Simulation summary

r²SCAN run on SnZn₂SiAs₄ (I4̄) finished: net magnetic moment μ = 0.00 μB per atom
HSE run on CdAg₂Br₄ (Cmmm) finished: computed minimum direct band gap = 2.29 eV
PBEsol+DMFT at 600 K run on Mo₄FeSr₅O₁₅ (C2/m) finished: magnetic-ion character at the poorer band edge in DMFT, set to 0 if gapless or if a wide band determines the gap = 0.00 %
r²SCAN run on NbCa₆O₈ (Fm3̄m) finished: formation energy = -3.14 eV per atom